Calculated properties

Hf₂S₅SeSn, 2D form | HSE | electron affinity (EA) 5.30 eV